GaAl2NSb2 (Cm) was studied in DFT-PBEsol, where its DOS within ~0.2 eV of E_F equals 0.127 states/eV per atom, its G_Hill equals 35.91 GPa, its E_VRH equals 92.67 GPa, its Voigt-Reuss-Hill Poisson ratio ν_VRH equals 0.290, its polycrystalline P-wave velocity equals 4.915 km s⁻¹ and its v_t (polycrystal) equals 2.671 km s⁻¹. Within PBE+D3(BJ), the strontium cadmium silicide SrCdSi (P-6m2) is found to have a DOS within ~0.2 eV of E_F of 0.427 states/eV per atom and a ⟨v_F⟩ of 4.197 10⁵ m/s. Zr2CN (P-3m1) was studied in DFT-r2SCAN, where its DOS within ~0.2 eV of E_F equals 0.300 states/eV per atom, its ⟨v_F⟩ equals 5.357 10⁵ m/s, its intraband plasma frequency ω_p (isotropic average) equals 4.378 eV, its in-plane Drude plasma frequency equals 3.653 eV, its c-axis Drude plasma frequency equals 5.551 eV and its orientationally averaged ρλ figure of merit equals 14.59 10⁻¹⁶ Ω m². Within DFT-PBEsol, Y2C (R-3m) (-2% biaxial strain in the (0001) plane) is found to have a DOS within ~0.2 eV of E_F of 0.857 states/eV per atom, a ⟨v_F⟩ of 2.415 10⁵ m/s, an intraband plasma frequency ω_p (isotropic average) of 2.817 eV, an in-plane Drude plasma frequency of 3.152 eV, a c-axis Drude plasma frequency of 1.982 eV and an orientationally averaged ρλ figure of merit of 16.69 10⁻¹⁶ Ω m². Within DFT-PBEsol, InBAs2 (R3m) (cell parameters taken from GaBAs2) is found to have a DOS within ~0.2 eV of E_F of 0.139 states/eV per atom. the titanium zirconium nitride TiZr3N4 (I4/mmm) was studied in DFT-r2SCAN, where its DOS within ~0.2 eV of E_F equals 0.371 states/eV per atom. fluorite-type NbH2 (Fm-3m) was studied in DFT-r2SCAN, where its DOS within ~0.2 eV of E_F equals 0.318 states/eV per atom, its ⟨v_F⟩ equals 5.662 10⁵ m/s, its intraband plasma frequency ω_p (isotropic average) equals 6.053 eV and its orientationally averaged ρλ figure of merit equals 8.162 10⁻¹⁶ Ω m². NiCu2Al (F-43m) was studied in DFT (LDA), where its DOS within ~0.2 eV of E_F equals 0.377 states/eV per atom and its ⟨v_F⟩ equals 8.496 10⁵ m/s. the tantalum hafnium carbide Ta3HfC4 (P4/mmm) (cell parameters taken from Ta3TiC4) was studied in DFT-PBEsol, where its DOS within ~0.2 eV of E_F equals 0.296 states/eV per atom. AgCd intermetallic (Pm-3m) (ε = +2.4% along [111], all other strain components zero) was studied in DFT (LDA), where its DOS within ~0.2 eV of E_F equals 0.255 states/eV per atom, its ⟨v_F⟩ equals 15.45 10⁵ m/s, its intraband plasma frequency ω_p (isotropic average) equals 9.396 eV, its in-plane Drude plasma frequency equals 9.368 eV, its c-axis Drude plasma frequency equals 9.452 eV and its orientationally averaged ρλ figure of merit equals 8.775 10⁻¹⁶ Ω m². Within DFT-r2SCAN, WMo intermetallic (Cmmm) is found to have a DOS within ~0.2 eV of E_F of 0.483 states/eV per atom, a ⟨v_F⟩ of 8.201 10⁵ m/s, an intraband plasma frequency ω_p (isotropic average) of 7.931 eV and an orientationally averaged ρλ figure of merit of 7.449 10⁻¹⁶ Ω m². hcp Sc (P63/mmc) was studied in DFT-PBE, where its DOS within ~0.2 eV of E_F equals 1.916 states/eV per atom, its ⟨v_F⟩ equals 2.439 10⁵ m/s, its intraband plasma frequency ω_p (isotropic average) equals 3.955 eV, its in-plane Drude plasma frequency equals 3.210 eV, its c-axis Drude plasma frequency equals 5.129 eV and its orientationally averaged ρλ figure of merit equals 8.640 10⁻¹⁶ Ω m².